DFT results

rock-salt HfC (under uniaxial strain of +1.5% in the [001] direction) was studied in PBE+SOC, where its electronic density of states near the Fermi level (within about 0.2 eV) equals 0.137 states/eV per atom, its strain energy equals 3.871 meV atom⁻¹ and its longitudinal stress in uniaxial tension (+) or compression (−) equals 6.524 GPa.

NiCo2Fe2 in I4mm was studied in PBEsol, where its electronic density of states near the Fermi level (within about 0.2 eV) equals 1.254 states/eV per atom, its spin polarisation near the Fermi level equals -74.13 % and its max. atomic spin moment m_s equals 2.553 Bohr magnetons.

NiPtFe2 in Pmm2 (under biaxial strain of -1% in the (010) plane) was studied in PBEsol, where its electronic density of states near the Fermi level (within about 0.2 eV) equals 0.872 states/eV per atom, its Fermi-surface average of v_F equals 3.039 10⁵ m/s, its spin polarisation near the Fermi level equals -45.95 %, its max. atomic spin moment m_s equals 2.641 Bohr magnetons, its strain energy equals 3.638 meV atom⁻¹ and its avg. in-plane stress (+ = tension) equals -4.629 GPa.

CuMoTi in F-43m was studied in PBEsol, where its electronic density of states near the Fermi level (within about 0.2 eV) equals 1.420 states/eV per atom, its Fermi-surface average of v_F equals 1.895 10⁵ m/s, its spin polarisation near the Fermi level equals -6.21 % and its max. atomic spin moment m_s equals 1.082 Bohr magnetons.

Within optB88-vdW, ReMoS2Se2 in P3m1 (pressure: 3 GPa) is found to have an electronic density of states near the Fermi level (within about 0.2 eV) of 0.539 states/eV per atom.

PtAg3 in Pm-3m (+2.25% biaxial (001) strain at constant perpendicular cell length) was studied in PW91, where its electronic density of states near the Fermi level (within about 0.2 eV) equals 0.281 states/eV per atom, its Fermi-surface average of v_F equals 8.620 10⁵ m/s, its strain energy equals 12.76 meV atom⁻¹ and its avg. in-plane stress (+ = tension) equals 5.035 GPa.

A sheet of TaSnSe4 (-3% uniaxial strain along a shortest lattice vector) was studied in PBEsol, where its electronic density of states near the Fermi level (within about 0.2 eV) equals 0.364 states/eV per atom, its strain energy equals 5.308 meV atom⁻¹ and its uniaxial stress as force per unit width (positive for tension) equals -1.126 N/m.

GaAlNAs in Pmm2 was studied in r²SCAN, where its electronic density of states near the Fermi level (within about 0.2 eV) equals 0.133 states/eV per atom.